crystal & symmetry & case & method & remark & result \\
\hline
dissociation of adsorbed RuOF into adsorbed RuF and O on N-precovered Ru(0001) (5.9 N atoms per nm²) & - & 1.02 nm² cell & harmonic transition-state theory on RPBE//rev-vdW-DF2 & - & base-10 logarithm of the forward reaction rate constant in s⁻¹ at 200 °C 9.7; base-10 logarithm of the forward reaction rate constant in s⁻¹ at 300 °C 10.2; base-10 logarithm of the forward reaction rate constant in s⁻¹ at 400 °C 10.5; log10 of the reverse rate constant in s⁻¹ at 300 °C, per site at unit coverages 7.2 \\
CoSi$_{2}$(111) (bare, Si-Co-Si termination) & - & Cl atom (in Cl3Ta; bonded to Ta) of reacted TaCl5 (split into Cl3Ta (on Co and Si), Cl (on Si) and Cl (on Co and Si)), coverage 0.91 per nm² & RPBE ΔSCF on r²SCAN+rVV10 geometries & its lab check passed, but had no case like this; other products may be lower & Cl 2p3/2 XPS peak position on a Fermi-referenced binding-energy scale calibrated with one measured line 198.08 eV \\
YB$_{6}$ (yttrium hexaboride) & Pm$\bar{3}$m & r2SCAN structure & LAK + Boltzmann transport with a constant mean free path & the same calculation in r2SCAN missed its lab check & ordinary R$_{H}$ (295 K, B → 0) -2.11 ×10⁻¹⁰ m³/C \\
In-Ga-Zn oxide (amorphous, 3:1:2 metal atomic ratio) & - & O atom (neighbours Zn at 2.00 Å (which has 4 O), Zn at 2.00 Å (4 O), Ga at 2.09 Å (5 O), In at 2.16 Å (6 O)), defect-free, quenched sample 1 & HSE06 ΔSCF on r²SCAN geometries & not checked against measurements; a learned potential made the glass & core-electron binding energy shift ΔCEBE of O 1s from the O mean in the defect-free film -0.18 eV \\
clean (110) surface of tungsten & - & reaction [C4H3N]H* + MoCl5 → [C4H3N]MoCl4* + HCl at a full inhibitor layer of pyrrole (bound by pyrrole → C4H4N* + ½ H2; 4.7 per nm²), 1.48 nm² cell, gas at 10 Pa & transition-state theory on r²SCAN+rVV10 & not checked against measurements; each molecule is taken to wait as the bound ion; the separated products may be too high; with estimated vibrations & E$_{a}$,des of the gaseous product at 400 °C (Arrhenius) 0.58 eV; log10 of the pre-exponential factor for product desorption in s⁻¹ at 400 °C 16.1; log10 of the rate coefficient for desorption of the gaseous product in s⁻¹ at 400 °C 11.7 \\
In-Ga-Zn oxide (amorphous, 10:1:1 metal atomic ratio) & - & O atom (bonded to 4 In; 3.28 Å from the defect) at interstitial H (charge +1; as a hydroxyl; nearest metals In at 2.5 Å, In at 2.7 Å, Ga at 2.7 Å, In at 2.8 Å and In at 2.9 Å) & r²SCAN & such values missed their lab check; a learned potential made the glass; includes a lasting rearrangement of the glass; the sign means little, as η is near 1 & NQCC C_Q for ¹⁷O -1.66 MHz; quadrupolar asymmetry 1 \\
aqueous conversion of [Ru(NH3)(OH)4(H2O)] (octahedral, triplet) to [Ru(NH3)(OH)4(H2O)] (octahedral, singlet) & - & - & ωB97M-V/SMD//B3LYP-D4 with no outer waters & not checked against measurements & ΔG⦵ at 25 °C 19.2 kJ mol⁻¹ \\
C & Fd-3m & B on C's site, neutral, 1 unpaired electron, 1e20 defects/cm³ & PBEsol (partly with r²SCAN force constants) + T-matrix and Boltzmann transport & the same calculation in r2SCAN missed its lab check; leaves out scattering by the defect's spin or reorientation; the change in the bonds probably reaches beyond the atoms calculated; rough, as its electronic state depends on the k-points; the force constants are rough; sensitive to a small gap between the defect's levels & lattice thermal conductivity at 300 K with a boundary scattering length of 20 nm 72.4 W/m-K; lattice thermal conductivity at 300 K with a boundary scattering length of 100 nm 244 W/m-K; lattice thermal conductivity at 300 K with a boundary scattering length of 1000 nm 675 W/m-K \\